DFT results

compound & system & functional & remark & result \\
\hline
bare (10-10)-oriented GaN substrate & etch step (*N)2(*NH)GaCl → the surface without it + GaCl(g) (GaCl leaving; once the site has reacted with 1 HCl), 0.99 nm² supercell & r2SCAN+rVV10 & it's only for a move to another site; the saddle covers only part of the step; the saddle may be that of another motion; charges from the smooth valence density & QTAIM charge of the reacting Ga atom in the transition state 1.57 e \\
fluorinated β-Ga2O3(010), with 11.6 F per nm² & ligand transfer F* + SiCl4 → Cl* + SiFCl3, which hands Cl to a top Ga atom (originally bonded to 3 F and 2 O; already with 1 Cl in place of as many F), 1.37 nm² cell & r2SCAN+rVV10 & the surface is metastable, as it has a lower form & q_Bader(Ga, reacting atom) at the TS 1.93 e; q_Bader(F, reacting atom) at the TS -0.75 e; q_Bader(Si, reacting atom) at the TS 3.01 e; q_Bader(Cl, reacting atom) at the TS -0.71 e \\
otherwise uncovered (110) surface of GaAs & reaction H2(g) + CH3* → H* + CH4(g) (exchange with a surface group; the molecule's H atom bonds to the surface group's C atom, and the rest of the molecule stays on the surface) at a surface Ga atom, H bonded to a neighbouring As, A = 1.35 nm² per cell & r2SCAN+rVV10 & - & Bader charge of reacting Ga (TS) 0.88 e; Bader charge of reacting C (TS) -0.45 e \\
clean (110)-oriented In₀.₅Ga₀.₅P surface & reaction PH3(g) → PH2* + H* (dissociative adsorption; PH2 goes to the Ga atom and H to the P atom) at two bonded surface atoms (bare Ga and bare P), surface cell area 1.36 nm² & r2SCAN+rVV10 & one random arrangement of the alloy & Bader charge of reacting Ga (TS) 0.87 e; Bader charge of reacting H (TS) 0.04 e \\